Calculated properties

SnMgN2 in R3m, +3% uniaxial strain along [0001]; GGA-PBE; mean transverse strain ε_trans -0.477 %
SnGe3 in P3m1, +0.5% uniaxial strain along [0001]; DFT-LDA; mean transverse strain ε_trans -0.098 %
Ba2F2ClI in P4mm, +0.5% uniaxial strain along [110]; GGA-PBEsol; mean transverse strain ε_trans -0.172 %
NiCoHfSi2 in I-4m2, -1% uniaxial strain along [110]; GGA-PBEsol; mean transverse strain ε_trans 0.254 %
rhombohedral AlLaO3 in R-3c, +1.6% uniaxial strain along [1-100]; DFT-LDA; mean transverse strain ε_trans -0.394 %
InGa2Al3N6 in P3m1, -2% uniaxial strain along [0001]; GGA-PBEsol; mean transverse strain ε_trans 0.480 %
BiSb5Te6 in P3m1, -0.5% uniaxial strain along [11-20]; PBE+D3(BJ); mean transverse strain ε_trans 0.151 %
RuSrO3 in I4/mcm, +1% uniaxial strain along [110]; GGA-PBE; mean transverse strain ε_trans -0.247 %
CdMgS2 in R-3m, -0.8% uniaxial strain along [11-20]; GGA-PBE; mean transverse strain ε_trans 0.211 %
NbWTe4 in P-6m2, -2% uniaxial strain along [1-100]; rev-vdW-DF2; mean transverse strain ε_trans 0.593 %
NbLi2AsO6 in R3, +1.5% uniaxial strain along [0001]; GGA-PBEsol; mean transverse strain ε_trans -0.085 %
SnLuPBr in R3m, -0.75% uniaxial strain along [0001]; rVV10; mean transverse strain ε_trans 0.136 %
Ni6PtFe in P4/mmm, -1.5% uniaxial strain along [001]; GGA-PBE; mean transverse strain ε_trans 0.573 %
W2MoReSe8 in P3m1, +2% uniaxial strain along [1-100]; PBE+D3(BJ); mean transverse strain ε_trans -0.362 %
SrEuSeTe in R3m, -4.5% uniaxial strain along [0001]; GGA-PBE; mean transverse strain ε_trans 1.421 %
Ge2VSbTe5 in P3m1, -0.5% uniaxial strain along [11-20]; rev-vdW-DF2; mean transverse strain ε_trans 0.153 %
TaHf3Se7Te in P3m1, -3% uniaxial strain along [0001]; rVV10; mean transverse strain ε_trans 0.431 %
Mg2HfSiO6 in R3, +1.2% uniaxial strain along [0001]; GGA-PBE; mean transverse strain ε_trans -0.167 %
Ga2InAs2Sb in P3m1, -1.2% uniaxial strain along [1-100]; GGA-PBEsol; mean transverse strain ε_trans 0.304 %
10H-SiC in P3m1, -3.6% uniaxial strain along [0001]; GGA-PBEsol; mean transverse strain ε_trans 0.420 %
GeSiCSn in P3m1, +2.4% uniaxial strain along [0001]; GGA-PBEsol; mean transverse strain ε_trans -0.310 %
1T-SnSe2, +2.25% uniaxial strain along [11-20]; PBE+D3(BJ); mean transverse strain ε_trans -0.784 %
AlGa2As3 in I-4m2, +3% uniaxial strain along [110]; GGA-PBE; mean transverse strain ε_trans -0.866 %
Zr2HfS3Se3 in P3m1, -1.5% uniaxial strain along [11-20]; r²SCAN+D3(BJ); mean transverse strain ε_trans 0.279 %